Simulation summary

Ge<sub>5</sub>Si<sub>2</sub>Sn (Pmm2), neutral Ge vacancy defect (v<sub>Ge</sub>) (next to 3 Ge and 1 Si), pure-element reservoirs, 32-atom supercell by r2SCAN => formation energy 3.24 eV
PtSe<sub>4</sub>Y<sub>5</sub> (Fmmm) by r2SCAN => density of states within about 0.4 eV of the Fermi level 0.525 states/eV per atom